PBEsol ΔSCF on HSE06 geometries run on Ga-terminated GaAs(001)/HfO2 heterostructure, mean line of the regular As atoms inside the GaAs in a stack (remark: one small model of the interface) finished: difference of the As 3d binding energy from that of gaseous AsH3 (the solid's counted from the valence band maximum of GaAs, and the gas's from the vacuum level) = -7.88 eV